DFT results

added Cu atom in a-SiOCN (11% H), -1 charge state, Fermi level at the middle of the gap, averaged over supercells using the most stable site in each | DD-PBE0 on r2SCAN geometries (remark: not checked against measurements; the glass is a bond-switching model) | solution energy relative to a free Cu atom -0.62 eV
gas-phase abstraction Ru(EtCp)(dmpd) + CH3 → Ru(cyclo[C(CHCH3)CHCHCHCH])(dmpd) + CH4, dmpd: 2,4-dimethylpentadienyl | transition-state theory with Eckart tunneling on PW6B95-D3(BJ)//ωB97X-D3(BJ) (remark: not checked against measurements) | log₁₀[k<sub>∞</sub>(100 °C)/(cm³ molec⁻¹ s⁻¹)] -16.8 | log₁₀[k<sub>∞</sub>(200 °C)/(cm³ molec⁻¹ s⁻¹)] -16.2 | log₁₀[k<sub>∞</sub>(300 °C)/(cm³ molec⁻¹ s⁻¹)] -15.7 | log₁₀[k<sub>∞</sub>(400 °C)/(cm³ molec⁻¹ s⁻¹)] -15.3
single Cu adatom on Mo(110) with Sn in a quarter of its top layer | r2SCAN+rVV10 (remark: the added element's arrangement is assumed) | nearest-neighbor Mo distance at the lowest-energy site 2.54 Å | adatom z coordinate at its ground-state site, with the clean surface's topmost atom at z = 0 1.28 Å | net Bader charge at the lowest-energy adsorption site -0.24 e | abs(m<sub>s</sub>) of the adatom from Hirshfeld partitioning, lowest-energy adsorption site 0.00 Bohr magnetons
the Hf vacancy on Hf/Si-terminated FeB-type HfSi(110), ideal cut | r2SCAN meta-GGA (remark: not checked against measurements; another, rearranged cut of this plane is lower; this ideal face wouldn't be stable in equilibrium) | attempt frequency ν<sub>0</sub> (Vineyard) along [001] 62 THz | magnitude of the imaginary frequency at the saddle point, along [001] 1.8 THz
c-Si, substitutional C dopant, with 1 × 10²⁰ cm⁻³ of charge-neutral defects | PBEsol (partly with r2SCAN force constants) + T-matrix and Boltzmann transport (remark: the same calculation in r2SCAN missed its lab check) | suppression of the phonon thermal conductivity at room temperature 24 % | defect contribution to the thermal resistivity at room temperature 2.4 m K/kW
clean Ir(111) surface, Cl atom (in Cl3Si; bonded to Si, and to Ir of the surface) of reacted SiCl4 (split into Cl3Si (on Ir) and Cl (on Ir)), coverage = 0.98/nm2 | RPBE ΔSCF on r2SCAN+rVV10 geometries (remark: its lab check passed, but had no case like this; other products may be lower) | Cl 2p3/2 core-electron binding energy (CEBE) from E<sub>F</sub> on a scale anchored to one measured line 198.90 eV
the gas-phase silylation ScCp3 + SiH4 → Sc(SiH3)Cp2 + CpH | r2SCAN-D4//ωB97X-D3(BJ) (remark: not checked against measurements) | 298 K reaction enthalpy 104.2 kJ mol⁻¹
the reactant complex of the gas-phase protolysis MoCl5 + HCOOH → Mo(HCOO)Cl4 + HCl, doublet | PW6B95-D3(BJ)//ωB97X-D3(BJ) (remark: not checked against measurements) | enthalpy minus the summed enthalpies of the isolated reactants, all at 298 K -66.9 kJ mol⁻¹